Calculated properties

According to HSE06 on r2SCAN geometries, an O atom (bonded to 3 In and 1 Zn; 2.72 Å from the defect) at an O vacancy holding two H (charge +2; as one H on metal and a hydroxyl; the missing O was bonded to 3 In and 1 Ga; nearest metals In at 2.1 Å, In at 2.2 Å, Ga at 2.3 Å, In at 2.4 Å and Ga at 3.4 Å) in a-InGaZnO4 (remark: such values missed their lab check; a learned potential made the glass) has a quadrupole coupling C_Q of ¹⁷O of 4.73 MHz.
At the r2SCAN level, an O atom (bonded to 3 In; 3.87 Å from the defect) at interstitial H (charge +1; as a hydroxyl; nearest metals In at 2.5 Å, In at 2.6 Å, In at 2.8 Å, In at 2.9 Å and In at 2.9 Å) in amorphous In-Ga mixed oxide with a molar In-to-Ga ratio of 3:1 (remark: such values missed their lab check; a learned potential made the glass) shows a quadrupole coupling C_Q of ¹⁷O of 5.97 MHz and a field-gradient asymmetry η of 0.10.
According to r2SCAN, an O atom (bonded to 2 In and 2 Zn; 3.30 Å from the defect) at an O vacancy holding one H (charge +1; as H on metal; the missing O was bonded to 1 In and 3 Zn; nearest metals Zn at 1.9 Å, Zn at 2.0 Å, Zn at 2.1 Å, Zn at 2.7 Å and In at 3.0 Å) in amorphous In-Zn mixed oxide with a molar In-to-Zn ratio of 1:1 (remark: such values missed their lab check; a learned potential made the glass; includes a lasting rearrangement of the glass) has a quadrupole coupling C_Q of ¹⁷O of 2.38 MHz and a field-gradient asymmetry η of 0.28.
At the HSE06 on r2SCAN geometries level, an O atom (bonded to 2 In and 1 Zn at 1.96 to 2.12 Å) in amorphous In-Ga-Zn-O (In:Ga:Zn = 4:1:1) (defect-free, quenched sample 2) (remark: such values missed their lab check; a learned potential made the glass) shows a quadrupole coupling C_Q of ¹⁷O of 6.11 MHz.
At the r2SCAN level, an O atom (bonded to 1 In, 1 Ga and 2 Zn at 2.02 to 2.11 Å) in amorphous In-Ga-Zn-O (In:Ga:Zn = 1:1:2) (defect-free, quenched sample 4) (remark: such values missed their lab check; a learned potential made the glass; the sign means little, as η is near 1) shows a quadrupole coupling C_Q of ¹⁷O of 3.59 MHz and a field-gradient asymmetry η of 0.95.
At the r2SCAN level, an O atom (bonded to 1 In and 2 Ga; to 1 In, 2 Ga and 1 Zn without the defect; 2.64 Å from the defect) at interstitial H (charge -1; as H on metal; nearest metals Ga at 1.7 Å, Zn at 1.7 Å, In at 3.0 Å, Ga at 3.0 Å and In at 3.2 Å) in amorphous In-Ga-Zn-O (In:Ga:Zn = 2:2:1) (remark: such values missed their lab check; a learned potential made the glass; usually not the lowest form at this charge; includes a lasting rearrangement of the glass) shows a quadrupole coupling C_Q of ¹⁷O of 4.89 MHz and a field-gradient asymmetry η of 0.79.
At the r2SCAN level, an O atom (bonded to 2 Ga and 1 Zn; to 2 Ga and 2 Zn without the defect; 2.81 Å from the defect) at an O vacancy holding two H (charge 0; as two H on metals; the missing O was bonded to 1 Ga and 3 Zn; nearest metals Zn at 1.6 Å, Ga at 1.9 Å, Zn at 1.9 Å, Zn at 3.0 Å and Zn at 3.2 Å) in amorphous Ga-Zn oxide (Ga:Zn = 1:2) (remark: such values missed their lab check; a learned potential made the glass) shows a quadrupole coupling C_Q of ¹⁷O of 4.79 MHz and a field-gradient asymmetry η of 0.35.
At the LAK on r2SCAN geometries level, an O atom (bonded to 1 In and 2 Ga; 2.81 Å from the defect) at interstitial H (charge -1; as a hydroxyl; nearest metals In at 2.4 Å, In at 2.5 Å, Ga at 2.9 Å, Ga at 2.9 Å and In at 3.1 Å) in amorphous In-Ga-Zn-O (In:Ga:Zn = 4:2:3) (remark: such values missed their lab check; a learned potential made the glass; it may ionize in a larger cell; metals trap two of the electrons, and in HSE06 such forms are almost never as stable as charge +1; includes a lasting rearrangement of the glass) shows a quadrupole coupling C_Q of ¹⁷O of 5.51 MHz.